Crystal & Symmetry & Case & Theory & V/N [Å3/atom] \\
\hline
Y2CoZn4Pb4 & Pmm2 & -1% biaxial strain in the (010) plane & PET-OMat-S (machine-learned potential) & 22.1 \\